formula, case, method, remark, result
non-crystalline In–Ga–Zn oxide with [In]:[Ga]:[Zn] = 2:3:1, "O atom (neighbours Ga at 1.84 Å (which has 4 O), In at 2.06 Å (6 O), Zn at 2.07 Å (5 O)), defect-free, quenched sample 5, rearranged to a lower-energy structure, broadened by 1 eV, energy axis aligned to the experimental ZnO peak", r2SCAN with a full core hole, such values missed their lab check; a learned potential made the glass, O K-edge onset energy (σ = 0.25 Mb) 531.83 eV; centre of gravity of the oxygen K-edge X-ray absorption spectrum over 528–548 eV 538.76 eV; photon energy of the 1st of 4 absorption maxima at the oxygen K edge 534.1 eV; O K-edge absorption peak energy (2nd of 4 peaks) 537.3 eV; O K-edge absorption peak energy (3rd of 4 peaks) 544.6 eV; location of the 4th of 4 maxima in the O K-edge absorption cross-section 546.9 eV
low-density a-InGaZnO₄ (ρ = 4.75 g/cm³), "O atom (of a hydroxyl; neighbours Ga at 1.81 Å (which has 4 O), Zn at 1.98 Å (4 O); H at 0.966 Å; 0.97 Å from the defect) at interstitial H (charge +1; as a hydroxyl; nearest metals Ga at 2.4 Å, Zn at 2.6 Å, Ga at 3.2 Å, In at 3.2 Å and Ga at 3.4 Å), broadening width 1 eV, energies corrected to reproduce the experimental peak in ZnO", LAK with a full core hole on r2SCAN geometries, such values missed their lab check; a learned potential made the glass; includes a lasting rearrangement of the glass, O K-edge onset energy (σ = 0.25 Mb) 533.80 eV; centre of gravity of the oxygen K-edge X-ray absorption spectrum over 528–548 eV 539.34 eV; photon energy of the 1st of 3 absorption maxima at the oxygen K edge 536.2 eV; O K-edge absorption peak energy (2nd of 3 peaks) 537.8 eV; O K-edge absorption peak energy (3rd of 3 peaks) 541.6 eV
amorphous Ga-Zn oxide (Ga:Zn = 2:1), "O atom (neighbours Zn at 1.88 Å (which has 4 O), Zn at 1.91 Å (4 O), Zn at 1.95 Å (5 O); 2.32 Å from the defect) at an O vacancy (charge 0; the missing O was bonded to 2 Ga and 2 Zn; nearest metals Ga at 1.4 Å, Ga at 1.6 Å, Zn at 2.1 Å, Zn at 2.6 Å and Ga at 3.4 Å), 1 eV broadening, energy scale calibrated to ZnO's measured peak", r2SCAN with half a core hole, such values missed their lab check; a learned potential made the glass, O K-edge onset energy (σ = 0.25 Mb) 531.16 eV; centre of gravity of the oxygen K-edge X-ray absorption spectrum over 528–548 eV 538.95 eV; photon energy of the 1st of 4 absorption maxima at the oxygen K edge 535.2 eV; O K-edge absorption peak energy (2nd of 4 peaks) 539.9 eV; O K-edge absorption peak energy (3rd of 4 peaks) 541.7 eV; location of the 4th of 4 maxima in the O K-edge absorption cross-section 545.3 eV
non-crystalline In-Ga oxide of metal composition In:Ga = 2:1, "mean spectrum of 8 random O atoms, quenched, defect-free, sample ID 6, 1 eV broadening applied, energy calibrant: measured ZnO peak", r2SCAN with half a core hole, such values missed their lab check; a learned potential made the glass, O K-edge onset energy (σ = 0.25 Mb) 531.54 eV; centre of gravity of the oxygen K-edge X-ray absorption spectrum over 528–548 eV 538.57 eV; photon energy of the 1st of 2 absorption maxima at the oxygen K edge 533.4 eV; O K-edge absorption peak energy (2nd of 2 peaks) 538.5 eV
non-crystalline In-Zn oxide of metal composition In:Zn = 5:1, "O atom (neighbours In at 2.07 Å (which has 5 O), In at 2.10 Å (6 O), In at 2.20 Å (6 O)), defect-free, quenched sample 2, rearranged to a lower-energy structure, broadened by 1 eV, energy axis aligned to the experimental ZnO peak", LAK with a full core hole on r2SCAN geometries, such values missed their lab check; a learned potential made the glass, O K-edge onset energy (σ = 0.25 Mb) 531.10 eV; centre of gravity of the oxygen K-edge X-ray absorption spectrum over 528–548 eV 538.19 eV; photon energy of the 1st of 4 absorption maxima at the oxygen K edge 533.3 eV; O K-edge absorption peak energy (2nd of 4 peaks) 535.6 eV; O K-edge absorption peak energy (3rd of 4 peaks) 537.8 eV; location of the 4th of 4 maxima in the O K-edge absorption cross-section 547.0 eV
non-crystalline In–Ga–Zn oxide with [In]:[Ga]:[Zn] = 10:1:1, "mean spectrum of 56 random O atoms, without defects, with a broadening of 1 eV, energy calibration based on the measured peak position of ZnO", LAK with a full core hole on r2SCAN geometries, such values missed their lab check; a learned potential made the glass, O K-edge onset energy (σ = 0.25 Mb) 531.40 eV; centre of gravity of the oxygen K-edge X-ray absorption spectrum over 528–548 eV 538.30 eV; photon energy of the 1st of 2 absorption maxima at the oxygen K edge 533.4 eV; O K-edge absorption peak energy (2nd of 2 peaks) 538.1 eV
non-crystalline Ga-Zn oxide of metal composition Ga:Zn = 1:1, "O atom (of a hydroxyl; neighbours Ga at 1.88 Å (which has 5 O), Zn at 2.02 Å (4 O); H at 0.994 Å; 0.99 Å from the defect) at interstitial H (charge +1; as a hydroxyl; nearest metals Zn at 2.2 Å, Ga at 2.3 Å, Zn at 2.4 Å, Zn at 2.6 Å and Ga at 2.6 Å), broadening width 1 eV, energies corrected to reproduce the experimental peak in ZnO", r2SCAN with half a core hole, such values missed their lab check; a learned potential made the glass, O K-edge onset energy (σ = 0.25 Mb) 534.12 eV; centre of gravity of the oxygen K-edge X-ray absorption spectrum over 528–548 eV 540.27 eV; energy of the absorption maximum in the single-peaked O K-edge spectrum 539.4 eV
amorphous In-Ga-Zn oxide (In:Ga:Zn = 2:1:3), "O atom (neighbours Ga at 1.85 Å (which has 4 O), In at 2.22 Å (5 O), In at 2.34 Å (6 O)), defect-free, quenched sample 1, 1 eV broadening, energy scale calibrated to ZnO's measured peak", r2SCAN with half a core hole, such values missed their lab check; a learned potential made the glass, O K-edge onset energy (σ = 0.25 Mb) 531.08 eV; centre of gravity of the oxygen K-edge X-ray absorption spectrum over 528–548 eV 538.38 eV; photon energy of the 1st of 3 absorption maxima at the oxygen K edge 533.1 eV; O K-edge absorption peak energy (2nd of 3 peaks) 536.9 eV; O K-edge absorption peak energy (3rd of 3 peaks) 538.7 eV